First-principles data

1. Ta2AlC [P63/mmc], B migration by the interstitial mechanism, at rest B takes a site of C and pushes that atom out, in the fastest direction, within the (001) plane, under 1 bar each of B2H6 and H2, as if the solution stayed dilute and no compound formed: RPBE + harmonic transition-state theory on rescaled r²SCAN geometries and vibrations (remark: not checked against measurements; the lowest interstitial has a host atom off its site, which may take a high barrier to reach; in the undisturbed crystal it would dissolve less, bind to vacancies more strongly and perhaps move faster; reaching this path from the most stable site may cost more) common logarithm of the permeability coefficient in atoms per metre per second at 100 °C -2.4
2. cubic Sc2O3, vacancy–hydrogen defect pair (V(Sc)–H(i)), charge 0, C1 symmetry, local vibrational mode: the 2nd highest of 4, a bend or wag of H across its bond to O: PBEsol at r²SCAN's lattice vibrational frequency in the harmonic approximation 912 1/cm
3. aqueous [Ba(HO2)(H2O)8]⁺, capped square antiprismatic, singlet, ligand bound by 1 OH, protonated at coordinated O; ligand, in any protonation state: peroxide: ωB97M-V/SMD//B3LYP-D4 with no outer waters HOMO level -9.022 eV, LUMO energy (may be a diffuse state) 0.281 eV, solvation free energy (continuum model) -380.8 kJ/mol, electric dipole moment with respect to the center of mass 18.76 D
4. amorphous multicomponent oxide with In, Ga and Zn cations in a mole ratio of 2:1:3, In atom (bonded to 6 O; 3.71 Å from the defect) at an O vacancy (charge +2; the missing O was bonded to 2 Ga and 2 Zn; nearest metals Ga at 1.9 Å, Zn at 2.4 Å, Ga at 2.4 Å, Zn at 2.5 Å and Zn at 3.6 Å): LAK on r²SCAN geometries (remark: such values missed their lab check, which had only other elements; a learned potential made the glass; includes a lasting rearrangement of the glass) ¹¹⁵In quadrupolar coupling constant C_Q -184 MHz
5. orthorhombic TiSi2 [Cmcm], helium interstitial, most favorable site, He coordination: 5 Si, reference state: He(g): PBEsol on rescaled r²SCAN geometries (remark: not checked against measurements) heat of solution without zero-point correction 3.83 eV, energy of solution corrected for zero-point vibrations using r2SCAN frequencies 3.97 eV
6. intralayer interstitial Fe_i in unsupported monolayer InSe: dielectric-dependent range-separated hybrid r²SCAN (remark: its charges may be different centres; a charge is only barely stable) stable charge state at midgap Fermi level 1 e, highest stable charge state 2 e, q_min (stable charge states) -1 e
7. baddeleyite-type HfO2, indium–tin defect pair (In(Hf)–Sn(Hf)), charge 0, spin 1/2, about C1 symmetry, nucleus: Hf with 7 O at 2.04 to 2.22 Å, 2.22 Å from the atom with the most spin: HSE06 (remark: a lower, rearranged state exists) integrated spin magnetization in the atom's Voronoi volume -0.012 electrons, integrated p spin density inside the atomic PAW sphere -0.001 electrons, d-orbital spin population in the atom's PAW sphere -0.012 electrons
8. C_ad on acac/Mo(110) with an acac areal density of 2.3 nm⁻², 1.75 nm² cell, acac: acetylacetonate: rev-vdW-DF2 (remark: the layer has a lower arrangement that the search missed) q_ads (Bader) -1.37 e, ΔWF on adsorption -0.07 eV, highest harmonic vibrational frequency of the adsorbate 805 1/cm